DFT results

compound	system	method	remark	result
AlFI2 adsorbed on an aluminum-terminated γ-TiAl(110) slab	-	RPBE//rev-vdW-DF2	the same calculation in rev-vdW-DF2 missed its lab check; some starts fell apart, so it may be short-lived	E_ads (negative if bound) -1.51 eV; formation energy taking Al(s), HF(g), HI(g) and H2(g) as the reference states -4.47 eV
HCl adsorbed on bare Ge(100), with buckled dimers (p(2×2))	coverage 0.78 per nm², intact	RPBE-D3//r2SCAN+rVV10	the same calculation in r2SCAN+rVV10 missed its lab check; at best metastable, as a reacted form is lower in r2SCAN+rVV10	adsorption energy E_ads (negative = exothermic) -0.25 eV
tBuOH adsorbed on hydroxylated monoclinic HfO2(-111), with 2.3 terminal OH and 2.3 bridging OH per nm²	coverage 0.76 per nm², intact	HSE06-D3//r2SCAN+rVV10	not checked against measurements	adsorption energy E_ads (negative = exothermic) -1.45 eV
RuF3 adsorbed on the Ru(0001) surface	-	optB88-vdW//rev-vdW-DF2	the same calculation in rev-vdW-DF2 missed its lab check; some starts fell apart, so it may be short-lived	E_ads (negative if bound) -4.53 eV; formation energy relative to Ru(s), HF(g) and H2(g) -0.42 eV
SiH2(NHtBu)2 adsorbed on bare Co(0001)	coverage 0.68 per nm², intact	vdW-DF2	the same calculation in r2SCAN+rVV10 missed its lab check; at best metastable, as a reacted form is lower in r2SCAN+rVV10	adsorption energy E_ads (negative = exothermic) -1.18 eV
C2H6 adsorbate on the (110) face of fluorinated rutile TiO2, 5.2 terminal F/nm² and 5.2 bridging F/nm²	coverage 0.87 per nm², intact	RPBE-D3//r2SCAN+rVV10	not checked against measurements; depends on the slab's thickness; the surface is metastable, as it has a lower form	adsorption energy E_ads (negative = exothermic) -0.22 eV
(benzene)(1,3-cyclohexadiene)ruthenium adsorbed on α-cristobalite SiO2(101) with 2.4 OSiMe3 and 2.4 OH per nm²	coverage 0.61 per nm², intact	r2SCAN+rVV10	not checked against measurements; one of several forms of this termination	adsorption energy E_ads (negative = exothermic) -0.53 eV
atomic Br adsorbed on fluorinated α-Al2O3(0001), with 15.3 bridging F per nm²	coverage 0.73 per nm²	r2SCAN+rVV10	not checked against measurements	adsorption energy E_ads (negative = exothermic) -0.16 eV; adsorption energy E_ads, with ½ E(Br2) as the adsorbate reference 1.01 eV
SiH3Cl on the Si/Ti-terminated C54 TiSi2(131) surface (a < b < c setting)	-	rev-vdW-DF2	this method missed its lab check; some starts fell apart, so it may be short-lived	E_ads (negative if bound) -1.58 eV; formation energy E_f with respect to gaseous SiH4, HCl and H2 -2.34 eV
C2H4 adsorbed on hydroxylated wurtzite ZnO(10-10), with 3.0 terminal OH, 3.0 bridging OH and 3.0 H2O per nm²	coverage 0.75 per nm², intact	rev-vdW-DF2//r2SCAN+rVV10	not checked against measurements	adsorption energy E_ads (negative = exothermic) -0.26 eV
pyridine adsorbed on a free monolayer of WS2	coverage 0.72 per nm², intact	rev-vdW-DF2//r2SCAN+rVV10	not checked against measurements	adsorption energy E_ads (negative = exothermic) -0.44 eV
H2O adsorbed on Si0.5Ge0.5(100)-(2×1), with one H on each dimer atom	coverage 0.82 per nm², intact	r2SCAN+rVV10	not checked against measurements; one random arrangement of the alloy	adsorption energy E_ads (negative = exothermic) -0.26 eV
SO2 adsorbed on clean Si(100)-(2×2), primitive cell, buckled dimers	coverage 0.85 per nm², intact	RPBE-D3//r2SCAN+rVV10	the same calculation in r2SCAN+rVV10 missed its lab check	adsorption energy E_ads (negative = exothermic) -2.20 eV
RuCp2 adsorbed on bare monoclinic ZrO2(-111)	coverage 0.75 per nm², intact	rev-vdW-DF2//r2SCAN+rVV10	not checked against measurements	adsorption energy E_ads (negative = exothermic) -0.72 eV
HN(CH3)2 adsorbed on Al/Ir-terminated IrAl(110)	-	RPBE//rev-vdW-DF2	the same calculation in rev-vdW-DF2 missed its lab check	E_ads (negative if bound) -0.46 eV; formation energy E_f with respect to gaseous CH4, NH3 and H2 1.73 eV
RuCp2 adsorbed on β-Si3N4(0001) with 6.0 F and 6.0 NH per nm²	coverage 0.67 per nm², intact	HSE06-D3//r2SCAN+rVV10	not checked against measurements	adsorption energy E_ads (negative = exothermic) -0.57 eV
POF3 adsorbed on the Ir(111) surface	-	r2SCAN+rVV10//rev-vdW-DF2	the same calculation in rev-vdW-DF2 missed its lab check	E_ads (negative if bound) -0.63 eV; reaction energy of formation from gaseous H2O, PH3, HF and H2 -2.67 eV
HfCl4 adsorbed on bare Pt(111)	coverage 0.94 per nm², intact	rev-vdW-DF2	the same calculation in r2SCAN+rVV10 missed its lab check	adsorption energy E_ads (negative = exothermic) -1.57 eV
SiI3OC(CH3)(CHC(CH3)(O))* on mixed Ni/Si-terminated NiSi(111)	-	RPBE//rev-vdW-DF2	the same calculation in rev-vdW-DF2 missed its lab check; a lower, chelated state may have been missed	E_ads (negative if bound) -0.25 eV; formation energy against CH4(g), H2O(g), SiH4(g), HI(g) and H2(g) 4.18 eV
enol-form Hacac on the clean Ta(110) surface	coverage 0.81 per nm², intact	vdW-DF2	the same calculation in r2SCAN+rVV10 missed its lab check	adsorption energy E_ads (negative = exothermic) -2.03 eV
CH3CHCH2(ads) on CoSi2(111) with Si termination	-	RPBE//rev-vdW-DF2	the same calculation in rev-vdW-DF2 missed its lab check	E_ads (negative if bound) 0.20 eV; ΔE_f [CH4(g)/H2(g) reference] 3.24 eV
Ti(NMe2)4 adsorbed on amorphous InGaZnO4 with 6.9 OH per nm²	coverage 0.86 per nm², intact	HSE06-D3//r2SCAN+rVV10	not checked against measurements; one small patch, and a learned potential made the glass; the surface is metastable, as it has a lower form	adsorption energy E_ads (negative = exothermic) -2.18 eV
Al(N(CH3)2)3 adsorbed on Al/Rh-terminated RhAl(110)	-	rev-vdW-DF2	this method missed its lab check	E_ads (negative if bound) -2.69 eV; formation energy taking Al(s), CH4(g), NH3(g) and H2(g) as the reference states 2.28 eV
HfBr3(ads) on HfSi(210) (Si-term., b < c < a)	-	r2SCAN+rVV10//rev-vdW-DF2	the same calculation in rev-vdW-DF2 missed its lab check	E_ads (negative if bound) -4.14 eV; formation energy relative to Hf(s), HBr(g) and H2(g) -6.96 eV